InAl5N6 in #157 was studied in DFT (PBE), where its ΔH_mix relative to InN (P63mc) and AlN (P63mc) equals 22.84 meV per atom.
Within PET-OMAD-S (machine-learned potential), InAlN2 in #8 is found to have a ΔH_mix relative to InN (P63mc) and AlN (P63mc) of 18.20 meV per atom.
InAl7N8 in #156 was studied in PBE+D3(BJ) (remark: doubtful: it includes the strain energy of another functional's geometry), where its ΔH_mix relative to InN (P63mc) and AlN (P63mc) equals 37.08 meV per atom.